Within DFT-PBEsol, SrCuAsF (P4/nmm) (+1.12% [100]/[001] shear strain) is found to have a frequency of the lowest Γ-point optical mode (negative values denote imaginary frequencies) of 57.03 cm⁻¹. Within DFT-r2SCAN, TaRuAl (Imma) is found to have a frequency of the lowest Γ-point optical mode (negative values denote imaginary frequencies) of -88.17 cm⁻¹. Nb₈AsP₇ (Cmm2) (P = 12 GPa) was studied in SevenNet-0 (machine-learned potential), where its frequency of the lowest Γ-point optical mode (negative values denote imaginary frequencies) equals 71.24 cm⁻¹. Within DFT-PBEsol, TaNbWCu (P4mm) is found to have a frequency of the lowest Γ-point optical mode (negative values denote imaginary frequencies) of 117.8 cm⁻¹, a phonon resistivity ρ_ph perpendicular to c at room temperature of 28.57 micro-ohm cm, a phonon resistivity ρ_ph parallel to c at room temperature of 25.80 micro-ohm cm, an EPC constant λ of 0.643 and an electron mean free path at room temperature of 3.954 nm. Ta₃W₃N₄ (P4mm) was studied in DFT-PBEsol, where its frequency of the lowest Γ-point optical mode (negative values denote imaginary frequencies) equals 74.61 cm⁻¹. Within PET-OMat-S (machine-learned potential), HfSiGe2O8 (P2/m) is found to have a frequency of the lowest Γ-point optical mode (negative values denote imaginary frequencies) of 115.2 cm⁻¹, an isotropic average of the lattice thermal conductivity tensor at room temperature of 14.23 W/m-K and a Tr(κ_L)/3 at room temperature with zero isotopic mass variance of 14.46 W/m-K. Within DFT-r2SCAN, Sr₄SSe₃ (R-3m) is found to have a frequency of the lowest Γ-point optical mode (negative values denote imaginary frequencies) of 62.54 cm⁻¹, an average ε_∞ of 4.592, an orientationally averaged refractive index in the long-wavelength limit of 2.143 and a refractive index difference n_e − n_o of -0.002. Within DFT-r2SCAN, Tl₃SbS₃ (Cm) (in the unit cell of In₃SbS₃) is found to have a frequency of the lowest Γ-point optical mode (negative values denote imaginary frequencies) of -39.40 cm⁻¹. Within DFT-PBEsol, WMoPt₄ (P4/mmm) (uniaxially strained by +2.4% along [001], zero transverse strain) is found to have a frequency of the lowest Γ-point optical mode (negative values denote imaginary frequencies) of 38.85 cm⁻¹. In₃GaP₃As (Pmm2) was studied in DFT-PBEsol, where its frequency of the lowest Γ-point optical mode (negative values denote imaginary frequencies) equals 51.64 cm⁻¹, its isotropic average of the lattice thermal conductivity tensor at room temperature equals 20.99 W/m-K and its Tr(κ_L)/3 at room temperature with zero isotopic mass variance equals 21.15 W/m-K. W₃S₈O (Cmmm) (P = 6 GPa) was studied in GFN1-xTB (tight binding), where its frequency of the lowest Γ-point optical mode (negative values denote imaginary frequencies) equals -487.9 cm⁻¹. Mg₂CoSn (P6₃/mmc) (uniaxially strained by +2% along [11-20], zero transverse strain) was studied in DFT-PBEsol, where its frequency of the lowest Γ-point optical mode (negative values denote imaginary frequencies) equals 78.42 cm⁻¹. Pd₂Cl₅F₃ (Cm) (under biaxial strain of -3.6% in the (001) plane, other dimensions fixed) was studied in DFT-PBEsol, where its frequency of the lowest Γ-point optical mode (negative values denote imaginary frequencies) equals 41.65 cm⁻¹. Within DFT-PBEsol, Ba₂N₂H (C2/c) ((001) biaxial strain, ε = +1%) is found to have a frequency of the lowest Γ-point optical mode (negative values denote imaginary frequencies) of 61.01 cm⁻¹. Within DFT-r2SCAN, In₃AlP₂As₂ (P3m1) (uniaxial strain ∥ [1-100]: -1.5%) is found to have a frequency of the lowest Γ-point optical mode (negative values denote imaginary frequencies) of 38.45 cm⁻¹. Within SevenNet-l3i5 (machine-learned potential), WTi2VC4 (Pmm2) is found to have a frequency of the lowest Γ-point optical mode (negative values denote imaginary frequencies) of 127.7 cm⁻¹. Within DFT-HSE06, PbSnSSe (Cm) is found to have a frequency of the lowest Γ-point optical mode (negative values denote imaginary frequencies) of 35.77 cm⁻¹. In₂GaAlP₃As (Cm) (in the unit cell of In₂GaAlP₃Sb) was studied in MACE-MPA-0 (machine-learned potential), where its frequency of the lowest Γ-point optical mode (negative values denote imaginary frequencies) equals 71.14 cm⁻¹. MgY₃C (Pm-3m) (uniaxially strained by +3% along [110], zero transverse strain) was studied in DFT-PBEsol, where its frequency of the lowest Γ-point optical mode (negative values denote imaginary frequencies) equals 92.68 cm⁻¹. NbNi₄ (I4/m) was studied in DFT-HSE06, where its frequency of the lowest Γ-point optical mode (negative values denote imaginary frequencies) equals 176.3 cm⁻¹. KTlSeS (Ima2) (uniaxially strained by +2.25% along [010], zero transverse strain) was studied in DFT-PBEsol, where its frequency of the lowest Γ-point optical mode (negative values denote imaginary frequencies) equals 40.71 cm⁻¹. Cu₂ZnGeTe₄ (I-4) ((110) biaxial strain, ε = +1%) was studied in DFT-r2SCAN, where its frequency of the lowest Γ-point optical mode (negative values denote imaginary frequencies) equals 57.28 cm⁻¹. Within rVV10, SnMo₂S₅Se (Cm) (under biaxial strain of -3% in the (001) plane, other dimensions fixed) is found to have a frequency of the lowest Γ-point optical mode (negative values denote imaginary frequencies) of 76.85 cm⁻¹. LuCuO₂ (P6₃/mmc) ((10-10) biaxial strain, ε = -1.5%) was studied in DFT-r2SCAN, where its frequency of the lowest Γ-point optical mode (negative values denote imaginary frequencies) equals 21.86 cm⁻¹, its average ε_∞ equals 4.850 and its orientationally averaged refractive index in the long-wavelength limit equals 2.202.